{"compound": "baddeleyite-type TaNO(001) surface", "system": "7.7 Å thick layer", "method": "DFT (PBEsol)", "electron affinity [eV]": 5.13}
{"compound": "rhombohedral AuCu4", "space_group": "R-3m", "method": "vdW-DF-C09", "density of states within about 0.2 eV of the Fermi level [states/eV per atom]": 0.288}
{"compound": "SnGe", "space_group": "P63mc", "method": "PET-OMat-S (machine-learned potential)", "highest zone-centre vibration of the computed cell [cm⁻¹]": 219.9}
{"compound": "monoclinic SbPO4 (antimony phosphate)", "space_group": "P21/m", "system": "two-dimensional structure, layer number N = 1", "method": "PBE+D4", "cleavage energy [J/m2]": 0.70}
{"compound": "trigonal TaGeSi(0001) surface", "space_group": "P3212", "system": "6.6 Å thick layer", "method": "PET-MAD-S 1.6 (machine-learned potential)", "surface energy [J/m2]": 1.99}
{"compound": "monoclinic HfZr2TiSi4", "space_group": "Pm", "method": "PET-OMAD-S (machine-learned potential)", "formation energy [eV/atom]": -0.94}
{"compound": "cubic RuCoNiAl(110) surface", "space_group": "F-43m", "system": "4.1 Å thick layer", "method": "DFT (PBEsol)", "net magnetic moment [μB/atom]": 0.70}
{"compound": "Pb2Sb3AsO12", "space_group": "P312", "method": "DFT (PBEsol)", "mean electron effective mass [m_e]": 0.39}